Within HISS, cubic Fr2RbLuF6 (space group Fm-3m, cubic) is found to have a theoretical largest energy gap near the Fermi level of 8.613 eV and a theoretical ε(lowest unoccupied) − ε(highest occupied) of 8.613 eV.